When tetragonal Pb2Zn2BiSbF2 [#99] is calculated with DFT (PBEsol), the bulk modulus K is 53 GPa.

We ran PBEsol+D3(BJ) on cubic NaAgS [#216] and found that its bulk modulus K is 61 GPa.

We ran DFT (PBEsol) on tetragonal LiKAl2S4 [#82] and found that its bulk modulus K is 33 GPa.

We ran DFT (PBEsol) on tetragonal Ni5SnSb [#123] and found that its bulk modulus K is 166 GPa.

When cubic Ti3AlN4 [#221] is calculated with r2SCAN meta-GGA, the bulk modulus K is 286 GPa.

We ran PET-OMAD-S (machine-learned potential) on Au2GeSe2Te [Imm2] and found that its bulk modulus K is 63 GPa.

We ran PET-OMAD-S (machine-learned potential) on orthorhombic CsRbAuBi [#40] and found that its bulk modulus K is 14 GPa.

When triclinic Nb3VSe10 [#1] is calculated with PET-OMat-S (machine-learned potential), the bulk modulus K is 47 GPa.

We ran DFT (PBEsol) on cubic HfZrMo2 [#225] and found that its bulk modulus K is 167 GPa.

We ran PET-OMAD-S (machine-learned potential) on Ca2La2AlGa3Si4 [Cm] and found that its bulk modulus K is 66 GPa.

When orthorhombic PtAsS [#31] is calculated with DFT (PBEsol), the bulk modulus K is 138 GPa.

We ran DFT (PBEsol) on rhombohedral LuSc3GaN5 [#160] and found that its bulk modulus K is 208 GPa.

We ran PET-OMat-S (machine-learned potential) on rhombohedral CaCoCu2 [#160] and found that its bulk modulus K is 64 GPa.

We ran SevenNet-0 (machine-learned potential) on tetragonal Ti2MoCu [#123] and found that its bulk modulus K is 130 GPa.

We ran DFT (PBEsol) on trigonal Ta2Nb3TiC6 [#156] and found that its bulk modulus K is 318 GPa.

We ran DFT (PBEsol) on hexagonal Cu6GaGe [#187] and found that its bulk modulus K is 150 GPa.